{"formula": "TaSi₂ (tantalum disilicide)", "sg": "P3₁12, trigonal", "case": "Al_{Ta} center, 1 in 9", "xc": "r2SCAN+SOC", "remark": "doubtful: it includes the strain energy of another functional's geometry", "substitution energy [eV]": 3.23}
{"formula": "Ca₂SnO₄ (calcium orthostannate)", "sg": "Pbam, orthorhombic", "case": "Pb_{Sn} center, 1 in 4", "xc": "HSE06", "substitution energy [eV]": 2.72}
{"formula": "wolframite-type scandium tantalate", "sg": "P2/c, monoclinic", "case": "Ge_{Sc} center, 1 in 4", "xc": "r2SCAN+D3(BJ)", "substitution energy [eV]": 7.61}
{"formula": "stannite copper cadmium tin selenide", "case": "Cr_{Sn} center, 1 in 4", "xc": "PBEsol", "substitution energy [eV]": 0.70}
{"formula": "SrPtPd2As", "sg": "C2/m", "case": "Ca substituting for Sr, 1 in 6", "xc": "HSE06", "substitution energy [eV]": 0.03}
{"formula": "C₂SSiTi₄", "sg": "P6̄m2, hexagonal", "case": "P_{C} center, 1 in 8", "xc": "r²SCAN", "substitution energy [eV]": 1.07}
{"formula": "chalcostibite copper antimony disulfide", "case": "Au_{Cu} center, 1 in 8", "xc": "HSE06", "remark": "doubtful: it includes the strain energy of another functional's geometry", "substitution energy [eV]": 1.09}
{"formula": "fcc cobalt", "case": "Ca_{Co} center, 1 in 27", "xc": "PBEsol", "substitution energy [eV]": 2.62}